DFT results

tetragonal ZnSiSb2 (I-42d) by r²SCAN+rVV10 (remark: without LO-TO splitting) → highest-frequency Γ mode without LO–TO splitting 346 1/cm
monoclinic Rb2MnP2S6 (P21/c) by r²SCAN+rVV10 (remark: without LO-TO splitting) → highest-frequency Γ mode without LO–TO splitting 612 1/cm
monoclinic CaSnP4O12 (C2/c) by DFT (r2SCAN) (remark: has imaginary modes; without LO-TO splitting) → highest-frequency Γ mode without LO–TO splitting 1290 1/cm
γ-Cu3Sn by DFT (r2SCAN) (remark: has imaginary modes; without LO-TO splitting) → highest-frequency Γ mode without LO–TO splitting 186 1/cm